First-principles data

GGA-PBEsol predicts that the ThCuAsO(100) surface (space group P4/nmm, tetragonal) (3.9 Å thick) has an E_vac − EF of 3.84 eV.

GGA-PBEsol predicts that Ti8CuNi2Pt (space group I4/mmm, tetragonal) has a formation enthalpy of -0.37 eV/atom.

HSE06 gives a neutral selenium vacancy defect (3-fold site) in NaAlSe2 (space group C2/m, monoclinic) (32-atom host supercell) a maximum host-atom displacement of 0.319 angstrom.

BEEF-vdW predicts that the WRh2(101) surface (space group I41/amd, tetragonal) (7.6 Å thick) (remark: doubtful: it includes the strain energy of another functional's geometry) has a surface energy per unit area of 3.02 J m⁻².